{"formula": "one Mn atom on free-standing monolayer 1H-MoTe2 with one Te vacancy in the upper face", "xc": "rev-vdW-DF2 on r2SCAN+rVV10 geometries", "remark": "the same calculation in r2SCAN+rVV10 missed its lab check", "Eb at the lowest-energy site, relative to the free atom (positive = bound) [eV]": 3.61, "energy at the global minimum site vs. adatom on the pristine sheet [eV]": -3.04}
{"formula": "aluminum nitride", "sg": "P63mc", "case": "brittle cleavage along a (10-10) sheet of Mg solutes occupying Al lattice sites, wurtzite, 1.62 Mg atoms/nm² (1 per 4 primitive surface cells), charge-neutral supercell, cleaved across an interlayer spacing of 1.79 Å, both faces terminated by Al and N", "xc": "r2SCAN+rVV10 on r2SCAN geometries", "remark": "not checked against measurements", "W_sep(with Mg) − W_sep(pure) per Mg atom for rigid cleavage [eV]": -1.87, "maximum traction under rigid separation (estimated at the r2SCAN peak-traction opening) [GPa]": 42.2, "peak traction change Δσ_max/σ_max,0 relative to the pure crystal (estimated at the r²SCAN peak opening) [%]": -6.9}
{"formula": "Al/Ta co-substituted Pca2₁ HfO2 (Al on 3.12% of cation sites, Ta on 3.12% of cation sites)", "case": "cell relaxed to zero stress, single Hf30AlTaO64 SQS, all units switched together via the tetragonal structure", "xc": "r2SCAN+rVV10", "remark": "the tetragonal structure is distorted", "transition-state cell volume normalized per cation site [Å3]": 33.21, "calculated Eg (at the transition state) [eV]": 4.42}
{"formula": "zirconium trialuminide", "sg": "Pm-3m", "xc": "r2SCAN + defect scattering theory", "remark": "not checked against measurements", "ρ0 per at.% excess Al (dilute limit, Zr vacancies) [micro-ohm cm]": 13.7}
{"formula": "gaseous Zn(OtBu)2", "case": "name: bis(tert-butoxo)zinc", "xc": "ωB97X-D3(BJ)", "ZPE correction [eV]": 6.859}
{"formula": "beta-gallium oxide", "sg": "C2/m", "case": "germanium dopant on a gallium site paired with a native oxygen interstitial (Ge_Ga–O_i), charge state +1, Ga site with 6 O neighbours at 1.94–2.08 Å and O site with 3 Ga neighbours at 1.84–1.94 Å", "xc": "DFT-r2SCAN", "remark": "such values missed their lab check, which had only other elements", "initial-state chemical shift of the gallium 2p binding energy for one atom 2.8 Å from the centre of the defect, referenced to the perfect lattice [eV]": 0.36, "initial-state chemical shift of the gallium 2p binding energy for one atom 3.0 Å from the centre of the defect, referenced to the perfect lattice [eV]": 0.50, "initial-state chemical shift of the gallium 2p binding energy for one atom 3.1 Å from the centre of the defect, referenced to the perfect lattice [eV]": 0.59, "initial-state chemical shift of the gallium 2p binding energy for one atom 3.5 Å from the centre of the defect, referenced to the perfect lattice [eV]": 0.32, "initial-state chemical shift of the gallium 2p binding energy for one atom 3.6 Å from the centre of the defect, referenced to the perfect lattice [eV]": 0.37}
{"formula": "bare copper(111)", "case": "tricarbonyl(trimethylenemethane)ruthenium adsorbed on a full inhibitor layer of 2,2,6,6-tetramethyl-3,5-heptanedione (enol) (bound by Hthd → C11H19O2* + ½ H2; 1.3 per nm²), 1.48 nm² supercell", "xc": "rev-vdW-DF2//r2SCAN+rVV10", "remark": "not checked against measurements; the inhibitors move aside, over an unknown barrier", "molecular E_ads, negative for exothermic adsorption [eV]": -0.10}
{"formula": "reaction Mo((CH3)3CN)2(N(CH3)2)2(NH2)* → Mo((CH3)3CN)2(HN(CH3)2)(N(CH3)2)(NH)* on Mo/N-terminated β-Mo2N(001)", "xc": "harmonic transition-state theory on r2SCAN+rVV10//rev-vdW-DF2", "remark": "the same calculation in rev-vdW-DF2 missed its lab check on barriers; the program warned about an electronic state; a much lower path may exist", "log10(kf/s⁻¹) at 200 °C": -9.9, "log10(kf/s⁻¹) at 300 °C": -5.6, "log10(kf/s⁻¹) at 400 °C": -2.6, "log10(k_−1/s⁻¹), reverse step, T = 300 °C": -4.2}
{"formula": "second transition state in the aqueous cleavage of the Si-Ge bond of Si(GeH3)(OH)2-GeH3 (a cluster model of SiGe) by water (helped by ethylenediamine)", "case": "3 further explicit waters, etchant at 1 mol/L, associative path; at this point: Si-Ge breaks and H transfer", "xc": "B3LYP-D4/C-PCM", "Si(central)–Ge(leaving) bond length [Å]": 3.021, "magnitude of the imaginary wavenumber [cm-1]": 89}
{"formula": "gas-phase reaction BH2Et → BHEt + H", "xc": "a collision-limit estimate on PBE0-D3(BJ)", "remark": "not checked against measurements", "log₁₀ of the upper-bound high-pressure-limit rate coefficient in s⁻¹ at 200 °C": -29.2, "log₁₀ of the upper-bound high-pressure-limit rate coefficient in s⁻¹ at 300 °C": -21.1, "log₁₀ of the upper-bound high-pressure-limit rate coefficient in s⁻¹ at 400 °C": -15.5}
{"formula": "B at the Σ5 [001] symmetric tilt grain boundary with (310) boundary plane in fcc Ir", "case": "interstitial solute, N/A = 1.07 nm⁻²", "xc": "r2SCAN + Landauer transport", "remark": "this method missed its lab check on pure metals' clean boundaries; may not be converged", "change in specific resistance relative to the clean grain boundary [fΩ m²]": -0.001, "specific resistance [fΩ m²]": 0.788, "average electron reflection coefficient [%]": 61.7, "area-normalized Landauer conductance [×10¹⁵ S/m²]": 0.7832}
{"formula": "octafluorocyclobutane adsorbed on bare TiN(100)", "case": "coverage 0.86 per nm², intact", "xc": "rev-vdW-DF2", "remark": "the same calculation in r2SCAN+rVV10 missed its lab check; at best metastable, as a reacted form is lower in r2SCAN+rVV10", "E_slab+ads − E_slab − E_ads,free [eV]": -0.34}
{"formula": "anatase TiO2:Ce (4 Ce_Ti per 8 f.u.)", "case": "stress-free P21 structure, one SQS configuration, indexed on the ideal anatase cell with a ≤ b, 0 K single-domain value at constant strain", "xc": "DFT (LDA)", "remark": "the same calculation in r2SCAN+rVV10 missed its lab check; the anatase cell is probably only metastable; the anatase cell is partly reconstructed; functionals disagree on how polar it is; one mode may be slightly unstable", "mean static relative permittivity": 28.6, "a-axis static dielectric constant": 28.7, "static dielectric constant along b": 28.7, "static relative permittivity along the c axis": 28.5}
{"formula": "near-interface H interstitial in Si3N4/Si(001)", "case": "z = 1.5 Å into a-Si3N4 (z = 0 at interface 1), nearest bonded atoms 1 N at q = +1 and 1 Si at q = -1", "xc": "TASK", "remark": "one site in one model; the same calculation in HSE06 missed its lab check", "E(+1/-1) − EV, with EV of Si [eV]": 0.66}
{"formula": "gaseous Cu2(C9H18N2)2(OtBu)2 (C9H18N2 has SMILES CC(C)N1[C-]=[N+](C(C)C)CC1)", "case": "from the crystal with space group P21/c, 2 formula units per primitive cell", "xc": "rev-vdW-DF2", "molecular dipole moment [D]": 0.00, "mean bond length ⟨d(Cu–C)⟩ [Å]": 1.838, "mean bond length ⟨d(Cu–O)⟩ [Å]": 1.970}
{"formula": "Si-N bond-breaking step in wet etching of SiCN (modeled by the Si(CH3)(NH2)2-NHSiH3 cluster) by liquid water", "case": "pure water, 3 explicit water molecules added, via the associative pathway", "xc": "LC-ωPBE-D3(BJ)/SMD//B3LYP-D4", "remark": "this method missed its lab check; the change with temperature is unreliable; ωB97M-V's Si-N barriers are far below those from measured etch rates", "decadic logarithm of the Eyring–Polanyi rate per bond in s⁻¹ at 80 °C in neat water": 0.7, "decadic logarithm of the Eyring–Polanyi rate per bond in s⁻¹ at 160 °C in neat water": 1.4}